Calculated properties

Within DFT-PBE, monoclinic Ga2Al2SnO8 in C2/m (uniaxially strained by +3% along [001], zero transverse strain) is found to have a directionally averaged hole effective mass (harmonic mean) of 2.803 m_0, an energy relative to the unstrained structure of 8.652 meV/atom and a uniaxial stress (+ tensile, − compressive) of 8.385 GPa. tetragonal ordered Si0.5Ge0.5 in I-4m2 (biaxial ε_∥ = -0.8%, (001) plane) was studied in GLLB-SC, where its directionally averaged hole effective mass (harmonic mean) equals 0.163 m_0.